Calculated properties

| crystal | symmetry | theory | remark | energy relative to the composition-weighted average of LaSc2AlO6 and LaY2AlO6 in their R3 forms [meV per atom] |
|---|---|---|---|---|
| LaYScAlO6 | R3 | r2SCAN0 | doubtful: it includes the strain energy of another functional's geometry | 58.02 |